Task: estimate the DFT-HSE06 result for substitutional Lu on the Mo site in freestanding 2H-MoS2 monolayer (remark: such sites, shapes and spins missed their lab check).
Answer: distance from the Lu atom to its nearest neighbour, S (charge +1) 2.56 Å, Bader charge of the Lu atom (charge +1) 1.79 e, distance from the Lu atom to its nearest neighbour, S (charge 0) 2.58 Å, Bader charge of the Lu atom (charge 0) 1.77 e, distance from the Lu atom to its nearest neighbour, S (charge -1) 2.57 Å and Bader charge of the Lu atom (charge -1) 1.76 e